Computed values

| compound | space group | case | theory | result |
|---|---|---|---|---|
| NdMn₂Si₂(001) | I4/mmm | top layer Nd, then Si and, on the other side, top layer Si, then 2 Mn | r²SCAN | mean specific surface energy 1.67 J/m2; mean tensile surface stress averaged over in-plane directions 0.3 N/m |
| Rb2Pt(CN)4 | Imma | (101) surface, ending in N over C and, on the other side, ending in N over Rb | r²SCAN | mean specific surface energy 0.15 J/m2; mean tensile surface stress averaged over in-plane directions 0.1 N/m |
| CoPt₇(110) | Fm3̄m | top layer CoPt₃, then 4 Pt and, on the other side, top layer 4 Pt, then CoPt₃ | r²SCAN | mean specific surface energy 2.11 J/m2; mean tensile surface stress averaged over in-plane directions 2.1 N/m |
| Ga3AlN4 | Pm | (010) surface, ending in GaAlN2 over Ga2N2 and, on the other side, ending in Ga2N2 over GaAlN2 | r²SCAN | mean specific surface energy 2.09 J/m2; offset of the empty surface band minimum below the bulk CBM 0.22 eV; mean tensile surface stress averaged over in-plane directions -0.9 N/m |
| TiTaGaC(0001) | P6₃mc | top layer Ga, then Ta and, on the other side, top layer Ti, then C | r²SCAN | mean specific surface energy 2.49 J/m2; mean tensile surface stress averaged over in-plane directions 1.8 N/m |
| NbP2 | C2/m | (001) surface, ending in half a plane of P over P and, on the other side, ending in half a plane of P over Nb | r²SCAN | mean specific surface energy 1.71 J/m2; mean tensile surface stress averaged over in-plane directions 2.0 N/m |
| Fe₃CoB₄(001) | Pm | top layer Co, then B and, on the other side, top layer Fe, then B | r²SCAN | mean specific surface energy 2.74 J/m2; mean tensile surface stress averaged over in-plane directions 0.0 N/m |
| Ag₂ZnF₅(100) | Cc | top layer Ag, then F and, on the other side, top layer F, then Ag | r²SCAN | mean specific surface energy 0.33 J/m2; mean tensile surface stress averaged over in-plane directions -0.3 N/m |
| Sr₂Mg₁₇(0001) | P6₃/mmc | top layer 3 Mg, then 3 Mg and 3 Mg and, on the other side, top layer Mg, then Sr₂Mg₆ | r²SCAN | mean specific surface energy 0.78 J/m2; mean tensile surface stress averaged over in-plane directions 0.3 N/m |
| La5Ag4Zn | P4/mmm | (100) surface, ending in Ag2Zn (out of Ag4Zn) over 5 La and, on the other side, ending in 2 Ag (out of Ag4Zn) over 5 La | r²SCAN | mean specific surface energy 1.06 J/m2; mean tensile surface stress averaged over in-plane directions 0.6 N/m |
| Pt₄AlSi₃(001) | Pm | top layer Al, then Pt and, on the other side, top layer Si, then Pt | r²SCAN | mean specific surface energy 1.77 J/m2; mean tensile surface stress averaged over in-plane directions 0.4 N/m |
| AgCuIn2S4 | I-42m | (103) surface, ending in half a plane of Ag over S | r²SCAN | mean specific surface energy 0.47 J/m2; mean tensile surface stress averaged over in-plane directions 0.3 N/m |
| ScTa₄C₅(101̄1) | R3̄m | top layer C, then Ta, C, Sc and Ta and, on the other side, top layer C, then Ta, C, C, Ta and Ta | r²SCAN | mean specific surface energy 3.38 J/m2; mean tensile surface stress averaged over in-plane directions 0.5 N/m |
| HoPdIn(112̄0) | P6̄2m | top layer 2 Ho, then In and, on the other side, top layer Ho, then 3 Pd | r²SCAN | mean specific surface energy 1.36 J/m2; mean tensile surface stress averaged over in-plane directions 0.4 N/m |
| Cs₂PdI₂Br₄(101) | I4/mmm | top layer a half layer of I, then Cs and, on the other side, top layer a half layer of I, then I | r²SCAN+rVV10 | mean specific surface energy 0.26 J/m2; mean tensile surface stress averaged over in-plane directions 0.2 N/m |
| TiSi2O6 | C2/c | (100) surface, ending in 2 O over Si and, on the other side, ending in O over Ti | r²SCAN | mean specific surface energy 0.70 J/m2; ESS − EV (filled surface states) 0.39 eV; mean tensile surface stress averaged over in-plane directions 0.2 N/m |
| Nb₂CrB₂(100) | P4/mbm | top layer Cr, then B and, on the other side, top layer B, then Nb | r²SCAN | mean specific surface energy 3.30 J/m2; mean tensile surface stress averaged over in-plane directions 2.8 N/m |
| CaPtAs | I41md | (101) surface, ending in Ca over Ca, Ca and As and, on the other side, ending in Ca over Pt, As, Ca and Pt | r²SCAN | mean specific surface energy 1.10 J/m2; mean tensile surface stress averaged over in-plane directions 0.6 N/m |
| CaLaPdAu(011) | Amm2 | top layer a half layer of Ca, then Pd and, on the other side, top layer a half layer of Ca, then La | r²SCAN | mean specific surface energy 1.00 J/m2; mean tensile surface stress averaged over in-plane directions 0.6 N/m |
| Cs₃Zr₇BCl₂₀(101̄1) | R3̄c | top layer Cl, then 2 Cl (out of ZrCl₃), ZrCl₂ (out of ZrCl₄), ZrCl₂ (out of ZrCl₃) and Cl and, on the other side, top layer Cl (out of ZrCl₃), then 2 Cl (out of ZrCl₄), ZrCl (out of ZrCl₃), Cl, Zr, Cl, 2 Cl and Zr | r²SCAN+rVV10 | mean specific surface energy 0.31 J/m2; ESS − EV (filled surface states) 0.20 eV; mean tensile surface stress averaged over in-plane directions 0.1 N/m |
| Sc₃GaN(100) | Pm3̄m | top layer ScGa, then Sc₂N and, on the other side, top layer Sc₂N, then ScGa | r²SCAN | mean specific surface energy 1.48 J/m2; mean tensile surface stress averaged over in-plane directions 1.9 N/m |
| CaPd₂As₂(101) | I4/mmm | top layer Pd, then As and, on the other side, top layer Ca, then Pd | r²SCAN | mean specific surface energy 0.83 J/m2; mean tensile surface stress averaged over in-plane directions 0.7 N/m |
| Fe2MnGe | P4/mmm | (001) surface, ending in 2 Fe over MnGe and, on the other side, ending in MnGe over 2 Fe | r²SCAN | mean specific surface energy 1.88 J/m2; mean tensile surface stress averaged over in-plane directions 1.4 N/m |
| MoSb₂S(100) | C2/m | top layer a half layer of Sb, then Sb, S and Sb and, on the other side, top layer a half layer of Sb, then S, Sb, Mo, Mo, Sb, S, Sb, Sb, S and Sb | r²SCAN | mean specific surface energy 0.43 J/m2; mean tensile surface stress averaged over in-plane directions 0.7 N/m |
| DyCu4Au | F-43m | (100) surface, ending in half a plane of Cu over Au and, on the other side, ending in half a plane of Cu over Dy | r²SCAN | mean specific surface energy 1.59 J/m2; mean tensile surface stress averaged over in-plane directions 1.2 N/m |
| MnV3(PO4)4 | Pm | (001) surface, ending in O over P and O | r²SCAN | mean specific surface energy 1.14 J/m2; mean tensile surface stress averaged over in-plane directions 1.3 N/m |
| Bi₂Se(011̄2) | P3̄m1 | top layer Bi, then Bi and Bi and, on the other side, top layer Se, then Bi | r²SCAN+rVV10 | mean specific surface energy 0.52 J/m2; mean tensile surface stress averaged over in-plane directions 0.2 N/m |
| CuNiF₄(100) | P2₁/c | top layer F, then Cu and, on the other side, top layer F, then Ni | r²SCAN+U | mean specific surface energy 0.74 J/m2; offset of the empty surface band minimum below the bulk CBM 0.74 eV; mean tensile surface stress averaged over in-plane directions 2.3 N/m |
| In5Bi2Te | Cm | (110) surface, ending in half a plane of InBi over In and, on the other side, ending in half a plane of InBi over InTe | r²SCAN+rVV10 | mean specific surface energy 0.53 J/m2; mean tensile surface stress averaged over in-plane directions 0.5 N/m |
| UPtGe(011) | Imm2 | top layer Ge, then U and, on the other side, top layer Pt, then U | r²SCAN | mean specific surface energy 1.24 J/m2; mean tensile surface stress averaged over in-plane directions 1.1 N/m |
| Ba₂Nb₅O₉(001) | P4/mmm | top layer Ba, then O and, on the other side, top layer 2 O, then Nb | r²SCAN | mean specific surface energy 1.11 J/m2; mean tensile surface stress averaged over in-plane directions 2.2 N/m |
| Y3C4 | P4/mnc | (101) surface, ending in YC over C (out of YC), C and YC and, on the other side, ending in Y (out of YC) over C | r²SCAN | mean specific surface energy 1.42 J/m2; mean tensile surface stress averaged over in-plane directions 0.6 N/m |